crystal  space group  system  theory  result
NbW₂HfC₄  No. 25  -  DFT-PBE  ΔEf -0.13 eV per atom
molybdenum dioxide (MoO₂)  -  2D sheet  DFT-PBE  conduction band minimum below the vacuum level 5.77 eV
CuCo₅  No. 187  -  DFT-PBE  lattice parameter along the a axis 2.497 Å; c-axis lattice parameter 12.24 Å; theoretical density 8.997 g cm⁻³; mean NN distance 2.457 Å; shortest Co nearest-neighbour distance 2.441 Å; largest Co–ligand distance in the first coordination shell 2.575 Å
VTaTiSi₆  No. 3  ε_biax = +2% in the (100) plane  DFT (r2SCAN)  largest Si–ligand distance in the first coordination shell 3.295 Å; strain perpendicular to the (100) plane -0.572 %
BiSbSTe₂  No. 6  -  DFT-PBEsol  ΔEf -0.18 eV per atom
ordered Sc₀.₅In₀.₂₅Al₀.₂₅N  No. 65  -  DFT-PBE  largest In–ligand distance in the first coordination shell 2.351 Å
Ti4InAlC2  P-6m2  -1.5% biaxial strain in the (0001) plane  PET-OMAD-S (machine-learned potential)  strain energy 6.291 meV atom⁻¹; ⟨σ∥⟩ (tension positive) -4.828 GPa
Na2AgSbBr6  Fm-3m  -  HSE06@PBE  calculated energy band gap 1.52 eV
ordered Si₀.₈₇₅Ge₀.₁₂₅  No. 215  -  DFT-PBEsol  theoretical density 2.746 g cm⁻³; mean NN distance 2.361 Å; lattice parameter along the a axis 5.461 Å; mean distance between the germanium site and the 4 closest atoms 2.389 Å
GaB₂As₃  No. 156  -  PET-OMat-S+D3(BJ) (machine-learned potential)  average volume per atom 16.4 Å^3/atom
Zr₃GeO₈  No. 71  +2% axial strain along [010] at fixed cross-section  PBE0@PBE  calculated min. direct gap 4.550 eV
Mn₂Fe₂BaO₈  No. 148  -  PBE+U  calculated band gap on the k-point mesh, which may exceed the true gap (0 if below 0.1 eV) 1.26 eV